Calculated properties

compacted SiO<sub>2</sub> glass, one H2O molecule, saddle point at a single cell's diffusion bottleneck, in an Si6O6 ring, centered 2.13 Å from the closest atom of the guest-free glass, closest contact d(H–O) = 1.92 Å
functional: r²SCAN+rVV10
remark: the glass is a bond-switching model
7th largest harmonic wavenumber of the guest species with the host immobilized: 400 cm⁻¹
8th largest harmonic wavenumber of the guest species with the host immobilized: 310 cm⁻¹

a-SiO<sub>2</sub> with OH:Si = 1:6 (Si<sub>36</sub>O<sub>75</sub>H<sub>6</sub> cell), one CH4 molecule, static structure, most stable location in one simulation box, center-to-nearest-atom distance in undisturbed glass: 3.3 Å, shortest contact: H···O 2.73 Å
functional: r²SCAN+rVV10
remark: the glass is a bond-switching model
13th largest harmonic wavenumber of the guest species with the host immobilized: 110 cm⁻¹

OSG network (SiCOH) of composition Si<sub>30</sub>C<sub>10</sub>O<sub>55</sub>H<sub>30</sub> with a third as many CH3 groups as silicon atoms, one CH4 molecule, most stable site in a single supercell, center 2.55 Å from the nearest unperturbed host atom, shortest guest–host distance d(H–H) = 2.41 Å, static
functional: r²SCAN+rVV10
remark: the glass is a bond-switching model
7th largest harmonic wavenumber of the guest species with the host immobilized: 1320 cm⁻¹
8th largest harmonic wavenumber of the guest species with the host immobilized: 1310 cm⁻¹
9th largest harmonic wavenumber of the guest species with the host immobilized: 1300 cm⁻¹
10th largest harmonic wavenumber of the guest species with the host immobilized: 190 cm⁻¹
11th largest harmonic wavenumber of the guest species with the host immobilized: 160 cm⁻¹
12th largest harmonic wavenumber of the guest species with the host immobilized: 110 cm⁻¹

HfSiO<sub>4</sub> in the amorphous state, one He atom, static structure, most stable location in one simulation box, center-to-nearest-atom distance in undisturbed glass: 3.04 Å, shortest contact: He···O 3.04 Å
functional: r²SCAN+rVV10
remark: a learned potential made the glass
highest harmonic eigenfrequency of the guest with the glass immobilised: 110 cm⁻¹
harmonic wavenumber ν̃ of the 2nd highest guest mode in a rigid glass matrix: 80 cm⁻¹